Calculations on an O atom (bonded to 1 In and 2 Ga; 2.58 Å from the defect) at an O vacancy holding one H (charge +1; as H on metal; the missing O was bonded to 2 In and 1 Ga; nearest metals Ga at 1.9 Å, In at 2.0 Å, In at 2.4 Å, Ga at 3.3 Å and Zn at 3.4 Å) in a-InGaZnO₄ (cooling rate 3 K/ps) with DFT (r2SCAN) (remark: not checked against measurements; a learned potential made the glass; without the cell's charged background, about 0.2 eV higher per unit of positive charge; with the core hole its sign may differ) yield an O 1s binding energy shift without final-state effects, relative to the O average in the defect-free film of -0.30 eV and an initial-state oxygen 1s core-electron binding energy minus that of the same atom without the defect of 0.15 eV.